{"formula": "Cu", "case": "isolated Ba impurity", "xc": "DFT (r2SCAN)", "remark": "it replaces Cu", "solution enthalpy referenced to the pure solute element [eV]": 4.22, "solution enthalpy at the solid solubility limit [eV]": 4.37, "ΔV [Å³ per solute atom]": 24.3, "vacancy–solute binding energy at the most strongly binding neighbor site [eV]": 1.81}
{"formula": "Sc6TeO12", "sg": "R-3", "case": "Te vacancy", "xc": "r²SCAN with HSE06 band edges", "remark": "further charges may be stable", "charge-state transition level (0/+1) referenced to the VBM [eV]": 1.98, "donor ionization energy (0/+1) [eV]": 3.43, "acceptor ionization energy (-1/0) [eV]": 1.99, "charge-state transition level (-1/0) under the CBM [eV]": 3.41, "charge-state transition level (-2/-1) referenced to the VBM [eV]": 2.28, "charge-state transition level (-2/-1) under the CBM [eV]": 3.12}
{"formula": "tetragonal Nb₅Ge₃", "case": "neutral niobium vacancy defect, 4c site (0, 0, 0), under Nb-rich conditions", "xc": "DFT (r2SCAN)", "unrelaxed formation energy E_f [eV]": 2.67, "total moment difference (final − initial) [μB]": 0.0}
{"formula": "polar orthorhombic HfO₂", "sg": "Pca2₁", "case": "complex of interstitial hydrogen and an oxygen vacancy defect", "xc": "DFT (r2SCAN)", "remark": "the atom fills the vacancy", "pairing energy for v_{O}⁰ + Hᵢ⁺¹ → (v_{O}-Hᵢ)⁺¹ (energy cost of separating the pair) [eV]": 2.79}